{"formula": "MoV2NbS6", "sg": "R3", "case": "(0001) in-plane biaxial strain of +1.5%", "xc": "PBEsol", "density of states within about 0.2 eV of the Fermi level [states/eV per atom]": 0.654, "spin polarisation near the Fermi level [%]": 22.69, "largest spin moment on one atom [μB]": 0.703, "energy relative to the unstrained cell [meV/atom]": 1.608, "mean in-plane stress, positive in tension [GPa]": 1.314}
{"formula": "ordered In0.25Ga0.75N", "sg": "P3m1", "case": "(0001) in-plane biaxial strain of -0.5%", "xc": "PET-OMAD-S (machine-learned potential)", "volume [Å³/atom]": 12.3}
{"formula": "WMoS6", "sg": "Cmmm", "xc": "PET-OMAD-S (machine-learned potential)", "volume [Å³/atom]": 27.0}
{"formula": "WZ aluminum arsenide", "case": "(0001) in-plane biaxial strain of +3%", "xc": "PBE", "energy relative to the unstrained cell [meV/atom]": 19.24, "mean in-plane stress, positive in tension [GPa]": 4.169}
{"formula": "ZnCdSeTe", "sg": "R3m", "case": "lattice fixed to that of MgZnSeTe", "xc": "GLLB-SC", "calculated band gap [eV]": 1.59}
{"formula": "TiSi (titanium monosilicide)", "sg": "Cmmm", "case": "(010) in-plane biaxial strain of +1%", "xc": "r2SCAN", "lowest optical phonon at the zone centre (negative if imaginary) [cm⁻¹]": 154.7}
{"formula": "ordered Cs0.5Na0.5Cl", "sg": "R-3m", "xc": "PW91", "calculated band gap [eV]": 4.63}
{"formula": "HfBaO2S", "sg": "P4/mmm", "xc": "HSE06@PBE", "calculated smallest direct gap [eV]": 3.761}
{"formula": "Ti2PbSrO6", "sg": "Pmm2", "case": "(010) in-plane biaxial strain of -1.5%", "xc": "PBEsol", "remark": "doubtful", "hole mass (harmonic mean over directions) [m_e]": 0.862}
{"formula": "Cu3Ti-type SnCu3", "case": "-3% [001] uniaxial strain", "xc": "PBEsol", "longest distance from Sn to its first shell of neighbours [Å]": 2.761, "mean transverse strain [%]": 1.167}
{"formula": "β-MnO2", "sg": "P42/mnm", "case": "-1% biaxial strain in the (001) plane", "experiment": "unstrained MnO2 (rutile type (C4), P42/mnm): a = 4.38, c = 2.856 Å; unstrained MnO2 (β, P42/mnm): density 5.03 g/cm³", "xc": "PBEsol", "lattice constant a [Å]": 4.332, "lattice constant c [Å]": 2.853, "density [g/cm³]": 5.393, "mean distance to the nearest neighbour [Å]": 1.861, "shortest distance from Mn to its first shell of neighbours [Å]": 1.861, "longest distance from Mn to its first shell of neighbours [Å]": 1.865}
{"formula": "Ba2FeTaO6 (barium iron tantalate)", "sg": "P4/mmm", "xc": "PBE+U", "magnetic moment [μB/atom]": 0.50}
{"formula": "Al7Zn", "sg": "P4/mmm", "xc": "PBEsol", "volume [Å³/atom]": 16.0}
{"formula": "In2GaAlO6", "sg": "R3", "case": "-3% biaxial strain in the (0001) plane", "xc": "PBEsol", "calculated smallest direct gap [eV]": 2.366}
{"formula": "ordered AlAs0.25Sb0.75", "sg": "I-42m", "xc": "PBEsol", "hole mass (harmonic mean over directions) [m_e]": 0.183, "shear modulus (Hill average) [GPa]": 30.86, "Young's modulus (Hill average) [GPa]": 78.57, "elastic constant C11 [GPa]": 86.24, "elastic constant C12 [GPa]": 43.46}
{"formula": "AlB2N3", "sg": "Amm2", "case": "at 4 GPa", "xc": "HSE06@PBE", "calculated smallest direct gap [eV]": 3.644}